First-principles data

Q: What does BEEF-vdW on rev-vdW-DF2 geometries give for an ordered monolayer of the carboxylic acid C7H6O2 (R-COOH → RCOO* + H*, R = phenyl, H* on a surface anion) on bare tetragonal SrTiO3(001), SrO-ended (4.95 molecules per nm², 3 per cell) (remark: this kind of calculation missed its lab check; such changes were mostly too negative)?
A: The work function shift relative to the uncoated surface, from the vacuum potential step in the absence of band bending is 1.77 eV.